With HSE06 on r²SCAN geometries, we obtain for an O vacancy (charge +1; the missing O was bonded to 4 In; nearest metals In at 2.2 Å, In at 2.2 Å, In at 2.3 Å, In at 2.3 Å and In at 3.4 Å) in a-InGaZnO (In:Ga:Zn = 10:1:1) (remark: not checked against measurements; a learned potential made the glass; it may ionize in a larger cell; this form is never the stable one in HSE06) a standard deviation of the full EPR spectrum due to In, Ga and H hyperfine splittings of 175.9 mT, an RMS field spread σB of the whole In, Ga and H EPR hyperfine pattern about its center of gravity (largest single-nucleus contribution excluded) of 62.9 mT and a spin participation ratio (as a fraction of a cell of about 180 atoms) of 0.088. With DFT (r2SCAN), we obtain for Si-site Ni impurity at the 90-degree Shockley partial dislocation in silicon in Fd-3m (Burgers vector 1/6⟨112⟩, line along ⟨110⟩, glide plane (111), core structure: glide set, with the double-period reconstruction, one defect per 15.4 Å of line) a dNN(Ni), bulk, q = -1 of 2.25 Å, a Löwdin partial charge of Ni in the bulk for the -1 charge state of 0.61 e and a Hirshfeld magnetic moment of Ni in the bulk in charge state -1 of 1.00 μ_B. With r²SCAN+rVV10, we obtain for HfO2:C (Pca2₁, C on 3.12% of cation sites) (zero stress, one Hf31CO64 special quasirandom structure (SQS)) a volumetric mass density of 10.286 g/cm³ and an effective phonon frequency of the polar modes of 316 cm^-1. Calculations on low-temperature triclinic iridium ditelluride (relaxed using the r2SCAN functional, a the shortest axis and c the longest) with LAK + Boltzmann transport with a constant relaxation time (remark: the same calculation in r2SCAN missed its lab check on Hall coefficients for a constant mean free path; without dispersion, so weakly bound layers or chains may lie too far apart; the mean Hall coefficient's sign depends on the scattering that is assumed; so anisotropic that a polycrystal's value can lie far from the mean) yield a direction-averaged ordinary low-field Hall coefficient RH at 295 K (negative for electrons) of 0.252 ×10⁻¹⁰ m³/C.